Simulation summary

(010)-oriented AlGa2N3 surface in Imm2, d_slab = 14.3 Å
functional: MACE-MPA-0 (machine-learned potential)
γ_surf: 1.6 J/m²

(11-20)-oriented VTaC2 surface in R-3m, d_slab = 7.7 Å
functional: BLYP
remark: doubtful: it includes the strain energy of another functional's geometry
γ_surf: 2.7 J/m²

Pt3Cd in Pm-3m, (111) surface, 11.5 Å film
functional: DFT (LDA)
remark: doubtful: it includes the strain energy of another functional's geometry
γ_surf: 1.7 J/m²

(11-20)-oriented ZnMg3O4 surface in R-3m, d_slab = 4.5 Å
functional: MACE-MPA-0 (machine-learned potential)
γ_surf: 1.9 J/m²

(100)-oriented LiBGeO4 surface in I-4, d_slab = 11.4 Å
functional: DFT (r2SCAN)
remark: doubtful: it includes the strain energy of another functional's geometry
γ_surf: 1.6 J/m²

(10-11)-oriented elemental magnesium surface in R-3m, d_slab = 11.0 Å
functional: PET-OMAD-S (machine-learned potential)
γ_surf: 0.6 J/m²
measured: Mg (P63/mmc): mean surface energy 0.79 J/m²

(10-10)-oriented α-titanium surface in P63/mmc, d_slab = 12.7 Å
functional: PET-OMat-S (machine-learned potential)
γ_surf: 1.8 J/m²
measured: Ti (P63/mmc): mean surface energy 1.7 J/m²

In3P2As in Imm2, (010) surface, 19.2 Å film
functional: PET-MAD-S 1.6+D3(BJ) (machine-learned potential)
γ_surf: 0.9 J/m²